DFT results

Q: What does DFT-r2SCAN give for hexagonal ThNiAl [P-62m]?
A: The shear modulus is 50 GPa and the E-modulus is 130 GPa.

Q: What does DFT-r2SCAN give for orthorhombic magnesium orthotitanate [Ima2]?
A: The shear modulus is 78.4 GPa and the E-modulus is 200 GPa.